Computed values

When the gas-phase dissociative electron attachment e⁻ + HfCl2(NEt2) → HfCl2⁻ + NEt2 is calculated with PBE0-D3(BJ)//ωB97X-D3(BJ) (remark: not checked against measurements), the 0 K thermochemical threshold energy is 2.80 eV.
When the gas-phase dissociative ionization e⁻ + AuF → Au⁺ + F + 2 e⁻ is calculated with PBE0-D3(BJ)//ωB97X-D3(BJ) (remark: not checked against measurements), the 0 K thermochemical threshold energy is 12.17 eV.